Calculated properties

Within DFT-r2SCAN, Y<sub>3</sub>Au<sub>2</sub>Al<sub>7</sub> (Cmmm) is found to have a worst-axis resistivity scaling figure of merit ρ<sub>0</sub> × λ of 43.7 ×10⁻¹⁶ Ω m². Sr3CuGe3 (C2/m) was studied in DFT-r2SCAN, where its worst-axis resistivity scaling figure of merit ρ<sub>0</sub> × λ equals 159 ×10⁻¹⁶ Ω m². Within DFT-r2SCAN, Fe3N (C2221) is found to have a worst-axis resistivity scaling figure of merit ρ<sub>0</sub> × λ of 24.3 ×10⁻¹⁶ Ω m². LaPtCu (P-6m2) was studied in DFT-r2SCAN, where its worst-axis resistivity scaling figure of merit ρ<sub>0</sub> × λ equals 22.3 ×10⁻¹⁶ Ω m². Within DFT-r2SCAN, Sc3Sn (P63/mmc) is found to have a worst-axis resistivity scaling figure of merit ρ<sub>0</sub> × λ of 29.2 ×10⁻¹⁶ Ω m² and a transport spin polarization of -24 %. Within DFT-r2SCAN, Ti<sub>3</sub>VNi<sub>2</sub> (Pmma) is found to have a worst-axis resistivity scaling figure of merit ρ<sub>0</sub> × λ of 27.1 ×10⁻¹⁶ Ω m². ordered LaAu<sub>2</sub>Sn<sub>0.5</sub>Ge<sub>1.5</sub> (P-4m2) was studied in DFT-r2SCAN, where its worst-axis resistivity scaling figure of merit ρ<sub>0</sub> × λ equals 30.1 ×10⁻¹⁶ Ω m². SrNiSn4 (Cmcm) was studied in DFT-r2SCAN, where its worst-axis resistivity scaling figure of merit ρ<sub>0</sub> × λ equals 16.3 ×10⁻¹⁶ Ω m². ZrCrFe (C2/m) was studied in DFT-r2SCAN, where its worst-axis resistivity scaling figure of merit ρ<sub>0</sub> × λ equals 17.2 ×10⁻¹⁶ Ω m² and its transport spin polarization equals 28 %. Within DFT-r2SCAN, La<sub>2</sub>PdSi<sub>3</sub> (Fmmm) is found to have a worst-axis resistivity scaling figure of merit ρ<sub>0</sub> × λ of 26.0 ×10⁻¹⁶ Ω m². Er<sub>5</sub>Sb<sub>3</sub> (Pnma) was studied in r2SCAN+rVV10, where its worst-axis resistivity scaling figure of merit ρ<sub>0</sub> × λ equals 57.3 ×10⁻¹⁶ Ω m². Zr<sub>3</sub>Ge (P4<sub>2</sub>/n) was studied in DFT-r2SCAN, where its worst-axis resistivity scaling figure of merit ρ<sub>0</sub> × λ equals 39.0 ×10⁻¹⁶ Ω m². Ba<sub>2</sub>PdZnAl<sub>6</sub> (R-3m) was studied in DFT-r2SCAN, where its worst-axis resistivity scaling figure of merit ρ<sub>0</sub> × λ equals 32.1 ×10⁻¹⁶ Ω m². Within DFT-r2SCAN, W<sub>2</sub>Cr (Cmcm) is found to have a worst-axis resistivity scaling figure of merit ρ<sub>0</sub> × λ of 10.5 ×10⁻¹⁶ Ω m². Sr2IrAl3 (P63/mmc) was studied in DFT-r2SCAN, where its worst-axis resistivity scaling figure of merit ρ<sub>0</sub> × λ equals 30.2 ×10⁻¹⁶ Ω m². GaSn<sub>2</sub>Ge (I-42d) was studied in DFT-r2SCAN, where its worst-axis resistivity scaling figure of merit ρ<sub>0</sub> × λ equals 19.7 ×10⁻¹⁶ Ω m². Within DFT-r2SCAN, CaRu<sub>4</sub>B<sub>4</sub> (P4<sub>2</sub>/nmc) is found to have a worst-axis resistivity scaling figure of merit ρ<sub>0</sub> × λ of 14.3 ×10⁻¹⁶ Ω m². Within DFT-r2SCAN, Ca4AuIn (P21/m) is found to have a worst-axis resistivity scaling figure of merit ρ<sub>0</sub> × λ of 40.0 ×10⁻¹⁶ Ω m². Ti<sub>2</sub>Mo<sub>4</sub>Al<sub>3</sub>C<sub>3</sub> (C2/c) was studied in DFT-r2SCAN, where its worst-axis resistivity scaling figure of merit ρ<sub>0</sub> × λ equals 35.8 ×10⁻¹⁶ Ω m². Within DFT-r2SCAN, YZn5 (P63/mmc) is found to have a worst-axis resistivity scaling figure of merit ρ<sub>0</sub> × λ of 29.5 ×10⁻¹⁶ Ω m². ordered Cr<sub>2</sub>Ga<sub>0.5</sub>Al<sub>0.5</sub> (Cmmm) was studied in DFT-r2SCAN, where its worst-axis resistivity scaling figure of merit ρ<sub>0</sub> × λ equals 216 ×10⁻¹⁶ Ω m². Zr<sub>3</sub>Be<sub>2</sub>B<sub>4</sub> (C2/m) was studied in DFT-r2SCAN, where its worst-axis resistivity scaling figure of merit ρ<sub>0</sub> × λ equals 14.2 ×10⁻¹⁶ Ω m². Within DFT-r2SCAN, LaFeSi<sub>2</sub> (Pnma) is found to have a worst-axis resistivity scaling figure of merit ρ<sub>0</sub> × λ of 54.8 ×10⁻¹⁶ Ω m². Within DFT-r2SCAN, Pd<sub>9</sub>Au<sub>2</sub>Sn (P4/mmm) is found to have a worst-axis resistivity scaling figure of merit ρ<sub>0</sub> × λ of 14.7 ×10⁻¹⁶ Ω m².